SnO2 (P42/mnm) doped on the Sn site at an atomic ratio Ce/(Ce+Sn) of 4.17% (1.1×10²¹ cm⁻³), periodic charge-neutral doping, pristine r2SCAN lattice constants, SOC not included by LAK on r2SCAN geometries (remark: not checked against measurements) → mean energy of the second-lowest Ce f level in the conduction band (above the valence band edge) 3.03 eV, bottom of the second-lowest Ce f level in the conduction band (above the valence band edge) 2.77 eV, top of the second-lowest Ce f level in the conduction band (above the valence band edge) 3.42 eV, filling of the second-lowest Ce f level in the conduction band 0.0 %, share on Ce of the second-lowest Ce f level in the conduction band 91 %